| Crystal | Symmetry | Case | Functional | Remark | Result |
|---|---|---|---|---|---|
| Ag₂Cu₅ | R3̄m, no. 166 | (112̄0) surface plane, 6.7 Å thick film | DFT-PBEsol | doubtful | electronic density of states near the Fermi level (within about 0.2 eV) 0.331 states/eV per atom |
| BaRh₂GaAs | I4mm, no. 107 | (100) surface plane, 6.3 Å thick film | HISS | - | electronic density of states near the Fermi level (within about 0.2 eV) 0.557 states/eV per atom |
| EuNiGe₃ | I4mm, no. 107 | (100) surface plane, 6.4 Å thick film | DFT-PBEsol | - | electronic density of states near the Fermi level (within about 0.2 eV) 1.069 states/eV per atom; DOS spin polarization near E_F 56.76 %; maximum atom-resolved spin moment 6.757 Bohr magnetons |
| CaNiAgGe | P4/nmm, no. 129 | (101) surface plane, 11.0 Å thick film | MS1 | - | electronic density of states near the Fermi level (within about 0.2 eV) 0.425 states/eV per atom |
| Mg4AgCu | I422 | (100) surface, 16.2 Å film | HISS | - | electronic density of states near the Fermi level (within about 0.2 eV) 0.339 states/eV per atom |
| AuSn | P4/mmm, no. 123 | - | PBEsol+D3(BJ) | - | electronic density of states near the Fermi level (within about 0.2 eV) 0.440 states/eV per atom; avg. Fermi velocity v_F 11.78 10⁵ m/s |
| BaSr₂Zn₄ | Immm, no. 71 | (100) surface plane, 8.8 Å thick film | DFT-PBEsol | - | electronic density of states near the Fermi level (within about 0.2 eV) 0.847 states/eV per atom |
| Sr₂Pd | I4/mcm, no. 140 | - | DFT-r2SCAN | - | electronic density of states near the Fermi level (within about 0.2 eV) 0.480 states/eV per atom |